DFT results

Within LAK on r2SCAN geometries, an H atom (neighbours Zn at 1.66 Å (which has 3 O), Zn at 1.81 Å (3 O); nearest O at 2.27 and 2.46 Å) at an O vacancy with one H 2.5 Å away (charge 0; as H on metal; the missing O was bonded to 2 In and 2 Zn; the metals nearest to the vacant site are In at 2.3 Å, Zn at 2.4 Å, Zn at 2.4 Å, In at 2.8 Å and Zn at 2.9 Å) in non-crystalline InGaZnO4 (remark: a learned potential made the glass; it may ionize in a larger cell; this form is never the stable one in HSE06) is found to have a s contribution to the local spin moment in the PAW sphere of 0.005 electrons.